gaseous NbI5 by PBE0-D3(BJ) → shortest center-to-ligand Nb-I distance 2.640 Å, max. Nb-I bond length (central atom to ligand) 2.694 Å, IAO atomic charge at the Nb centre 0.79 e, Bader charge of the central Nb atom 1.79 e